Simulation summary

Crystal	Symmetry	Case	Functional	Remark	Number of unpaired spins in charge state +1	Number of unpaired spins in charge state 0
iridium(III) sulfide	Pbcn, #60	substitutional chlorine on the sulfur site, 8d site (0.15, 0.11, 0.39)	r2SCAN with HSE06 band edges	further charges may be stable	0.00	1